DFT results

compound & space group & functional & result \\
\hline
barium bismuth selenide (Ba$_{2}$BiSe$_{4}$) & Pbam & r²SCAN+rVV10 & absorption cross section per particle volume (C$_{abs}$/V) for a small sphere immersed in water, 400 to 700 nm 4.4 μm²/μm³; absorption cross section per particle volume (C$_{abs}$/V) for a small sphere immersed in water, 700 to 1350 nm 10 μm²/μm³ \\
intermetallic Cu$_{7}$Ag & Pmmm & r2SCAN & R(450 nm) 57 %; R(550 nm) 66 %; R(633 nm) 73 %; R(650 nm) 75 % \\
rubidium lithium osmium chloride (RbLiOsCl$_{6}$) & P312 & r²SCAN+rVV10 & magnetic moment 0.22 Bohr magnetons per atom \\
rubidium neptunium oxide (Rb$_{4}$Np$_{3}$O$_{10}$) & I4/mmm & r²SCAN+U & partial DOS of Np 6d states at E$_{F}$ per eV and Np atom 0.010; partial DOS of Np 5f states at E$_{F}$ per eV and Np atom 0.42; partial DOS of O 2p states at E$_{F}$ per eV and O atom 0.019 \\